[PET-OMAD-S (machine-learned potential)] TiW3 (C2/m): E_form = -0.07 eV/atom
[DFT (PBE)] ordered Ta0.5Nb0.5C(11-20) (R-3m), 9.5 Å thick layer: average nearest-neighbor distance ⟨d_NN⟩ = 2.169 Å, slab thickness between the outermost nuclei = 7.936 Å, shortest interatomic distance = 2.091 Å
[PBE0@PBE] hawleyite (CdS), (110) surface plane, 6.2 Å thick layer: E_vac − E_VBM = 6.90 eV [experimental value: CdS (phase not stated): ionisation energy 6.7 eV (single crystal, (110) face, 1x1 surface)]
[DFT (PBEsol)] MnCoAl2 (P4/mmm): magnetic moment per atom = 0.51 μ_B/atom
[MACE-MPA-0 (machine-learned potential)] fcc Pb: shear modulus (VRH average) = 9.87 GPa, Hill-averaged Young's modulus = 27.40 GPa, elastic stiffness c11 = 48.93 GPa, elastic stiffness c12 = 36.86 GPa, elastic stiffness c44 = 13.72 GPa, ν_VRH = 0.388 [experimental value: shear modulus 5.4 GPa (polycrystal, rolled), Young's modulus 16 GPa, C11 48 GPa (fcc, single crystal), C12 42.31 GPa (fcc, single crystal, 296 K), C44 14.9 GPa (fcc, single crystal, 298 K), Poisson's ratio 0.43 (approximate)]
[DFT-LDA] GaAlNP (R3m): volume per atom = 15.1 Å³/atom
[HSE06 hybrid DFT] ordered Sn0.2Ge0.8S0.2Te0.8(11-20) (R3m), 6.3 Å thick layer: E_vac − E_CBM = 4.16 eV
[DFT-LDA] Fe2Pd3Pt3 (Fmm2) (remark: doubtful: it includes the strain energy of another functional's geometry): energy of mixing ΔE_mix (reference states: FePd3 and FePt3, both in space group Pmmm) = -35.37 meV/atom